Task: estimate the HISS result for interstitial F next to interstitial H in monoclinic HfO2 (P21/c) (net spin 0 μB at charge 0 and 1 μB at charge -1) (remark: one charge is never the lowest (negative U); such values missed their lab check).
Answer: E(q = 0, R_eq of q = -1) − E(q = 0, R_eq of q = 0) 1.10 eV, Huang–Rhys factor for lattice relaxation after the charge-state change -1 → 0, evaluated in charge state 0 28, effective vibrational quantum ħΩ at charge 0 along the generalized coordinate Q between charge states 0 and -1 33 meV and effective vibrational quantum ħΩ at charge -1 along the generalized coordinate Q between charge states 0 and -1 29 meV

Q: What does DD-r²SCAN give for a silicon-site vacancy (VSi) in β-N4Si3 (net magnetization 1 μB (q = -1), 0 μB (q = -2)) (remark: such values missed their lab check)?
A: The E(q = -1, R_eq of q = -2) − E(q = -1, R_eq of q = -1) is 0.95 eV, the Huang–Rhys factor for lattice relaxation after the charge-state change -2 → -1, evaluated in charge state -1 is 14, the effective vibrational quantum ħΩ at charge -1 along the generalized coordinate Q between charge states -1 and -2 is 58 meV, the E(q = -2, R_eq of q = -1) − E(q = -2, R_eq of q = -2) is 1.08 eV, the Huang–Rhys factor for lattice relaxation after the charge-state change -1 → -2, evaluated in charge state -2 is 16 and the effective vibrational quantum ħΩ at charge -2 along the generalized coordinate Q between charge states -1 and -2 is 59 meV.